Al2NiTi3ZrHf2 in Pm
functional: SCAN
remark: doubtful: it includes the strain energy of another functional's geometry
mixing enthalpy with respect to Amm2 Hf3Ti3NiAl2 and Amm2 Zr3Ti3NiAl2: 3.902 meV/atom

RuMoN2 in P6_3/mmc, neutral N monovacancy, 32 atoms per supercell
functional: r²SCAN
avg. 1NN radial relaxation around the defect (+ outward, − inward): -0.039 Å
largest displacement of a host atom: 0.182 Å

CuAu-I Al0.5Ga0.5As
functional: HSEsol
remark: doubtful: it includes the strain energy of another functional's geometry
mixing enthalpy with respect to F-43m AlAs and F-43m GaAs: 3.078 meV/atom

SnSi4C3Ge2 in Cm, neutral native Ge interstitial, 30-atom supercell, referenced to the pure elements
functional: rSCAN
remark: doubtful: it includes the strain energy of another functional's geometry
ΔE_f: 1.72 eV

cubic SnBaO3, Au dopant on a Ba site, x_Au = 25%
functional: r²SCAN
relative change in volume per atom: -0.647 %

NbHf5C6 in P-3m1
functional: r²SCAN
a: 3.260 Å
lattice parameter c: 15.99 Å

SnGe3Si8 in P3m1, B dopant on a Si site (site 4 of 8), 1 in every 24 substituted
functional: PET-OMat-S (machine-learned potential)
energy of substitution: 0.67 eV

FeV, (110) surface slab, about 10 Å thick, with aluminum in place of the outermost vanadium
functional: PBEsol
workfunction: 4.79 eV

TiSiO4 in Cmmm, (100) surface, thickness t = 12.6 Å
functional: PBE
E_surf: 0.56 J m-2

Pb3Sn2Se2Te3 in Imm2, (010) surface, 12.5 Å film
functional: WC
remark: doubtful: it includes the strain energy of another functional's geometry
E_surf: 0.19 J m-2

InPt5As in P4/mmm, neutral In antisite on the As site, 28-atom supercell, referenced to the pure elements
functional: SevenNet-l3i5 (machine-learned potential)
ΔE_f: 0.88 eV

PbCs2GeI6 in P4/m
functional: PBE
conduction-band effective mass: 0.18 mₑ

ordered Sn0.5Si0.5O2 in I4_1/amd, (110) surface, thickness t = 7.0 Å
functional: HSE06@PBE
calculated band-gap energy: 3.34 eV

TiSc2SiO7 in Cm
functional: LDA
total (electronic + ionic) dielectric constant: 11.8

NaAs in P2_12_12_1, (100) surface, thickness t = 11.8 Å
functional: PBEsol
E_surf: 0.54 J m-2

GaAlIn2Cd2O8 in R3m
functional: HSE06
calculated band-gap energy: 2.44 eV